DFT results

anatase TiO2 with 3 Zr for Ti in 8 formula units, one quasi-random cell, stress-free, space group P2, the ideal anatase cell's axes a ≤ b; PBEsol on r2SCAN+rVV10 geometries (remark: not checked against measurements); mean Born effective charge of O along a -3.06 e; mean Born effective charge of O along b -3.06 e; mean Born effective charge of O along c -2.69 e
Si-I, copper in an interstitial position (Cu(i)), Δμi = 0 for all elements, relative to the elemental phases; DFT-HSE06 (remark: a lower state may be missing; not checked against measurements); formation energy with Fermi level in mid gap 1.33 eV; most stable charge with Fermi level in mid gap 1 e; formation energy with Fermi level at valence band top (charge +1) 0.76 eV; formation energy with Fermi level at valence band top (charge 0) 1.79 eV
gaseous MoOF3; PBE0-D3(BJ); dipole moment 1.32 D; HOMO energy -7.37 eV; computed HOMO-LUMO gap 3.67 eV; zero-point energy 23.7 kJ/mol; standard entropy at 298 K 350 J/(mol K)
bare W(110), reaction Mo(NMe2)4 → Mo(NMe2)3* + NMe2* (Mo(NMe2)4 = tetrakis(dimethylamido)molybdenum) at a full inhibitor layer of acetylacetone (enol) (bound by Hacac → C5H7O2* + ½ H2; 2.7 per nm²), 1.48 nm² cell, gas at 10 Pa; transition-state theory on r2SCAN+rVV10 (remark: not checked against measurements; a structure isn't fully relaxed; from a constrained structure, not a true saddle; its electronic state is in doubt; the inhibitors move aside, over an unknown barrier; with estimated vibrations); log10 of the prefactor of the reaction from the adsorbed state in s⁻¹ (250 °C) 8.6; log10 of the rate constant of the reaction from the adsorbed state in s⁻¹ (250 °C) -47.0
HfO2 with the monoclinic P21/c structure and 18.8% cationic substitution by Si, stress-free, Hf26Si6O64 SQS supercell, one configuration; DFT-PBEsol (remark: not checked against measurements); mean optical permittivity 4.75
amorphous phase of In-Ga-Zn-O with 1:1:2 cation stoichiometry, In atom (bonded to 4 O; to 5 O without the defect; 2.13 Å from the defect) at an O vacancy (charge 0; the missing O was bonded to 2 In and 2 Zn; nearest metals Zn at 1.7 Å, In at 2.0 Å, In at 2.1 Å, Zn at 2.4 Å and In at 3.2 Å); LAK on r2SCAN geometries (remark: such values missed their lab check, which had only other elements; a learned potential made the glass); quadrupole coupling C_Q of ¹¹⁵In -178 MHz
B + Br system (two neutral atoms in free space), energetically most favorable electronic state identified; scalar-relativistic r2SCAN; highest occupied orbital energy (0.4 Å apart) -2.67 eV; highest occupied orbital energy (0.45 Å apart) -2.69 eV; highest occupied orbital energy (0.5 Å apart) -2.70 eV; highest occupied orbital energy (0.6 Å apart) -2.61 eV; highest occupied orbital energy (0.7 Å apart) -2.37 eV; highest occupied orbital energy (0.8 Å apart) -3.27 eV
CoCp(CO)2 adsorbed on Ge(100)-(2×1), with one Cl on each dimer atom, molecular adsorption, coverage 0.78 nm⁻²; ωB97M-V//r2SCAN+rVV10 (remark: not checked against measurements); adsorption energy (negative if bound) -0.44 eV